Task: estimate the r2SCAN meta-GGA result for Mn5Fe5Ga2 (space group C2/m).
Answer: average formation energy E_f for a vacancy set 1.47 eV

Task: estimate the r2SCAN+rVV10 result for La4In2Se7 (space group P21/m).
Answer: net magnetization 0.00 μ_B/atom

Task: estimate the r2SCAN meta-GGA result for Ge5 N18 Ti10 (space group No. 8).
Answer: B_0 202 GPa

Q: What does r2SCAN+rVV10 give for the (10-1) face of Hg10 S8 Se4 Si1 Tc1 (space group No. 1)?
A: The surface energy γ is 0.28 J m-2.

Task: estimate the HSE06 hybrid DFT result for La2 Na1 O11 Sb3 (space group No. 201).
Answer: calculated direct band gap 2.69 eV

Task: estimate the r2SCAN meta-GGA result for Hf2 O9 Pt1 Sr3 (space group No. 63).
Answer: formation enthalpy -2.92 eV per atom

Q: What does r2SCAN+rVV10 give for the (0001) surface of BaGe3 (space group P63/mmc)?
A: The work function φ is 3.27 eV.

Task: estimate the r2SCAN+rVV10 result for Au2 Bi1 La4 Th1 (space group No. 140).
Answer: net magnetization 0.34 μ_B/atom

Q: What does HSE06, as a correction to r2SCAN give for the (10-14) face of In1 Na1 S2 (space group No. 166) (against: water)?
A: The ionisation potential at the HSE06 level is 6.03 eV and the electron affinity χ calculated with HSE06 is 3.23 eV.

Q: What does G0W0@r2SCAN give for β-NaFeO2-type magnesium silicon nitride?
A: The calculated QP gap at the G0W0 level is 6.33 eV.
Experiment gives it a band gap of 5.6 eV (X-ray emission and absorption).

Task: estimate the r2SCAN meta-GGA result for Nb3 Sc2 Si4 (space group No. 92).
Answer: net magnetization 0.00 μ_B/atom

Task: estimate the r2SCAN+rVV10 result for the (100) face of Al3 Ba1 Li1 N4 (space group No. 88).
Answer: ionization energy 2.53 eV

Q: What does r2SCAN meta-GGA give for As3 Pd1 Te9 Zr8 (space group No. 166)?
A: The density ρ is 6.79 g cm⁻³, the cohesive energy per atom is 4.82 eV per atom and the D(E_F) is 0.614 per eV per atom.

Q: What does r2SCAN+rVV10 give for silver indium telluride (AgInTe2) (space group No. 115) (face: (0 0 1))?
A: The surface energy weighted by Wulff facet area fractions is 0.38 J m-2, the flatness of the Wulff polyhedron is 1.46, the Wulff shape elongation is 1, the degree of sphericity of the equilibrium crystal habit is 0.90, the formation energy of a 5-nanometer particle is -0.209 eV per atom and the area fraction of {001} facets in the Wulff shape is 19 %.

Q: What does r2SCAN meta-GGA give for the (001) face of Al1 Ge1 Rh2 (space group No. 123)?
A: The surface energy γ is 0.65 J m-2.

Task: estimate the r2SCAN meta-GGA result for Al1 Co1 Mn2 (space group No. 216).
Answer: modulus of rigidity 93 GPa and tensile modulus 215 GPa